Simulation summary

1. beta-silicon nitride, nitrogen-on-silicon antisite defect, spin magnetic moments of 1 and 0 μB in charge states -4 and -5, respectively: DFT (r2SCAN) (remark: one charge is never the lowest (negative U); the same atoms are lower as another defect; an unsure charge correction; such energies were too low in their lab check) vertical photoionisation energy for electron release from charge state -5 2.17 eV, vertical emission energy for radiative hole capture at charge state -5 2.82 eV
2. α-quartz silica (P3<sub>2</sub>21, No. 154), lithium interstitial defect, spin magnetic moments of 0 and 1 μB in charge states +1 and 0, respectively: hybrid DFT (HSE06) (remark: one charge is never the lowest (negative U); such energies were too low in their lab check) vertical photoionisation energy for electron release from charge state 0 3.46 eV, vertical emission energy for radiative hole capture at charge state 0 4.36 eV
3. monoclinic hafnium oxide (P2<sub>1</sub>/c, No. 14), hafnium-site silicon, spin magnetic moments of 1 and 0 μB in charge states -1 and -2, respectively: hybrid DFT (HSE06) (remark: such energies were too low in their lab check) vertical photoionisation energy for electron release from charge state -2 1.97 eV
4. beta-gallium oxide, oxygen-site arsenic, O site with Ga coordination number 3 and average bond distance 1.91 Å, supercell moment 0 μB for charge +1, 1 μB for charge 0, metastable atomic arrangement for charge +1: hybrid DFT (HSE06) (remark: a lower electronic state was found; one charge is never the lowest (negative U); such energies were too low in their lab check) vertical photoionisation energy for electron release from charge state 0 3.03 eV